Calculated properties

DD-PBE0 on HSE06 geometries run on cubic indium(III) phosphide (F-43m), As-for-In substitution, charge +1, spin 1/2, about Td symmetry, nucleus: In with 4 P at 2.56 Å, 4.97 Å from the atom with the most spin, mean of 12 alike finished: net spin on the atom (in its Voronoi cell) = 0.000 electrons
HSE06 hybrid DFT run on monoclinic hafnium dioxide, Zr-for-Hf substitution paired with a W-for-Hf substitution, charge +1, spin 1/2, about C1 symmetry, nucleus: Hf with 7 O at 2.04 to 2.23 Å, 3.42 Å from the atom with the most spin finished: net spin on the atom (in its Voronoi cell) = 0.006 electrons, net s spin on the atom (in its PAW sphere) = 0.001 electrons, net p spin on the atom (in its PAW sphere) = 0.001 electrons, net d spin on the atom (in its PAW sphere) = 0.004 electrons
DD-PBE0 on HSE06 geometries run on Si2N2O (Cmc21), Mn on Si's site, charge -1, spin 2, about C1 symmetry, nucleus: Si with 1 O at 1.64 Å and 3 N at 1.68 to 1.74 Å, 3.0 Å from the atom with the most spin finished: net spin on the atom (in its Voronoi cell) = 0.009 electrons
DD-PBE0 on HSE06 geometries run on low quartz (silicon dioxide), interstitial Cu paired with a C-for-O substitution, charge +2, spin 1/2, about C1 symmetry, nucleus: Cu with 2 O at 1.86 to 1.89 Å and 1 C at 2.11 Å, part of the defect, 2.11 Å from the atom with the most spin (remark: may be spin-contaminated) finished: net spin on the atom (in its Voronoi cell) = -0.602 electrons
HSE06 hybrid DFT run on 4H-carborundum (P6_3mc), C vacancy paired with a vanadium-for-Si substitution, 4H polytype, charge 0, spin 1/2, on the hexagonal site of C and the hexagonal site of Si, about Cs symmetry, nucleus: Si with 3 C at 1.88 to 1.93 Å, 2.72 Å from the atom with the most spin finished: net spin on the atom (in its Voronoi cell) = -0.181 electrons, net s spin on the atom (in its PAW sphere) = -0.026 electrons, net p spin on the atom (in its PAW sphere) = -0.072 electrons, net d spin on the atom (in its PAW sphere) = -0.001 electrons
r²SCAN on HSE06 geometries run on wurtzite gallium(III) nitride, Si-for-Ga substitution paired with a Li-for-Ga substitution, charge 0, spin 1/2, about Cs symmetry, nucleus: Si with 4 N at 1.73 to 1.79 Å, part of the defect, 5.13 Å from the atom with the most spin finished: net spin on the atom (in its Voronoi cell) = 0.000 electrons
r²SCAN on HSE06 geometries run on α-germanium, interstitial vanadium, at the measured lattice, charge +2, spin 3/2, about Td symmetry, nucleus: Ge with 4 Ge at 2.44 to 2.45 Å, 6.19 Å from the atom with the most spin, mean of 12 alike finished: net spin on the atom (in its Voronoi cell) = 0.003 electrons
r²SCAN on HSE06 geometries run on β-trisilicon tetranitride, Mg-for-Si substitution paired with a B-for-Si substitution, charge 0, spin 1/2, about C1 symmetry, nucleus: Si with 4 N at 1.63 to 2.03 Å, 2.74 Å from the atom with the most spin finished: net spin on the atom (in its Voronoi cell) = 0.024 electrons